Calculated properties

rhombohedral LaAlO3 in R-3c, B on Al's site
functional: DD-RSH-CAM
remark: a further charge may be stable
lowest stable charge: 0.00 e

cubic InAl3As4 (indium aluminum arsenide) in P-43m, F incorporated on the As sublattice, chemically ordered alloy
functional: r2SCAN with HSE06 band edges
remark: a charge may not be stable
lowest stable charge: -2 e

zircon-type ZrSiO4, Re incorporated on the Si sublattice
functional: DD-RSH-CAM
remark: a further charge may be stable; the carriers may be the host's own; a charge may not be stable
lowest stable charge: -5 e

rhombohedral BaTiO3 in R3m, Mo on Ti's site
functional: DD-RSH-CAM
remark: a charge may not be stable; the carriers may be the host's own; a further charge may be stable
lowest stable charge: -2 e

monoclinic Al7BN8 in Cm, Co incorporated on the Al sublattice, ordered alloy, Wyckoff position 4b, coordinated by 4 N at an average distance of 1.90 Å
functional: DD-RSH-CAM
remark: a charge may not be stable; this method missed its lab check
lowest stable charge: -2 e

orthorhombic silicon carbodiimide nitride in Aea2, Re incorporated on the C sublattice
functional: DD-RSH-CAM
remark: a charge may not be stable; the carriers may be the host's own; a further charge may be stable
lowest stable charge: -5 e

monoclinic InAl7N8 (indium aluminum nitride) in Cm, P incorporated on the Al sublattice, ordered alloy, Wyckoff position 2a, coordinated by 4 N at an average distance of 1.91 Å
functional: DD-RSH-CAM
lowest stable charge: -2 e

tetragonal MgZnSe2 (magnesium zinc selenide) in P-4m2, interstitial Cl, chemically ordered alloy
functional: r2SCAN+rVV10 with HSE06 band edges
remark: a lower state may be missing; a further charge may be stable
lowest stable charge: -1 e

anatase titanium dioxide in I4_1/amd, Er incorporated on the Ti sublattice
functional: HSE06
remark: a further charge may be stable; not checked against measurements
lowest stable charge: -1 e

monoclinic hafnium oxide in P2_1/c, Rh incorporated on the Hf sublattice
functional: r2SCAN with HSE06 band edges
remark: a further charge may be stable
lowest stable charge: -5 e

HZO in P-1, interstitial Ta, chemically ordered alloy
functional: HSE06
remark: a lower state may be missing; this method missed its lab check
lowest stable charge: -1 e

rhombohedral bismuth selenide, Mo incorporated on the Bi sublattice
functional: r2SCAN+rVV10 with HSE06 band edges
remark: this method missed its lab check
lowest stable charge: 0.00 e